{"formula": "TaIr", "sg": "Pnma", "case": "at the lattice parameters of TaCo", "xc": "r2SCAN+rVV10", "density of states within about 0.2 eV of the Fermi energy [states/eV per atom]": 0.426}
{"formula": "NiIr7", "sg": "I4/mmm", "xc": "optB86b-vdW", "density of states within about 0.2 eV of the Fermi energy [states/eV per atom]": 1.217}
{"formula": "Rh2CoPb", "sg": "I4/mmm", "xc": "AM05", "density of states within about 0.2 eV of the Fermi energy [states/eV per atom]": 1.124, "⟨vF⟩ [10⁵ m/s]": 2.459, "DOS spin polarization near EF [%]": -56.60, "largest atomic spin magnetic moment [Bohr magnetons]": 1.730}
{"formula": "Ti2Ni4ZnAl", "sg": "P-3m1", "case": "-1.2% uniaxial deformation along [1-100]", "xc": "PBEsol", "density of states within about 0.2 eV of the Fermi energy [states/eV per atom]": 0.792, "strain energy [meV/atom]": 1.071, "longitudinal stress in uniaxial tension (+) or compression (−) [GPa]": -2.222}
{"formula": "Rh3Pt4", "sg": "Immm", "case": "at 2 GPa", "xc": "r2SCAN", "density of states within about 0.2 eV of the Fermi energy [states/eV per atom]": 1.708}
{"formula": "TaAl2C2", "sg": "P6_3/mmc", "xc": "PBEsol", "density of states within about 0.2 eV of the Fermi energy [states/eV per atom]": 0.244}
{"formula": "Ti2Cr2C3N", "sg": "R-3m", "xc": "AM05", "density of states within about 0.2 eV of the Fermi energy [states/eV per atom]": 0.466}
{"formula": "Mg6CuGa2", "sg": "P-62m", "xc": "LDA", "density of states within about 0.2 eV of the Fermi energy [states/eV per atom]": 0.382}
{"formula": "LuHfNi2Ga4", "sg": "Amm2", "xc": "HSE12", "density of states within about 0.2 eV of the Fermi energy [states/eV per atom]": 0.146}
{"formula": "ZrZnPbAl", "sg": "Pmmm", "xc": "HSE06", "density of states within about 0.2 eV of the Fermi energy [states/eV per atom]": 0.366}
{"formula": "Ni2CuSn", "sg": "Fm-3m", "case": "-1% biaxial strain in the (111) plane", "xc": "SG4", "density of states within about 0.2 eV of the Fermi energy [states/eV per atom]": 0.531, "⟨vF⟩ [10⁵ m/s]": 6.252, "strain energy [meV/atom]": 2.819, "average in-plane stress (tensile positive) [GPa]": -3.469}
{"formula": "HfV2C2", "sg": "Immm", "xc": "PBEsol", "density of states within about 0.2 eV of the Fermi energy [states/eV per atom]": 0.339, "GH [GPa]": 151.2, "aggregate Young's modulus Y (VRH) [GPa]": 367.7, "ν_VRH": 0.216, "longitudinal wave velocity of the polycrystalline aggregate [km/s]": 6.980, "transverse sound velocity vt of the polycrystalline aggregate [km/s]": 4.203}
{"formula": "Mn2Pd3Ni", "sg": "C2/m", "case": "-2.4% uniaxial strain along [010]", "xc": "PBEsol", "density of states within about 0.2 eV of the Fermi energy [states/eV per atom]": 0.730, "DOS spin polarization near EF [%]": -11.13, "largest atomic spin magnetic moment [Bohr magnetons]": 3.702, "strain energy [meV/atom]": 2.978, "longitudinal stress in uniaxial tension (+) or compression (−) [GPa]": -2.739}
{"formula": "Ti3Sn", "sg": "Pm-3m", "case": "-2.4% biaxial strain in the (110) plane", "xc": "PBEsol", "density of states within about 0.2 eV of the Fermi energy [states/eV per atom]": 1.438, "strain energy [meV/atom]": 15.60, "average in-plane stress (tensile positive) [GPa]": -6.053}
{"formula": "Zr2Ti2Zn", "sg": "Cmmm", "case": "at the lattice parameters of Zr2Ti2Ag", "xc": "r2SCAN", "density of states within about 0.2 eV of the Fermi energy [states/eV per atom]": 1.161, "GH [GPa]": 36.20, "aggregate Young's modulus Y (VRH) [GPa]": 95.92, "ν_VRH": 0.325, "longitudinal wave velocity of the polycrystalline aggregate [km/s]": 4.892, "transverse sound velocity vt of the polycrystalline aggregate [km/s]": 2.492}
{"formula": "Ca2AuCu4As3", "sg": "P-4m2", "xc": "PBEsol", "density of states within about 0.2 eV of the Fermi energy [states/eV per atom]": 0.318}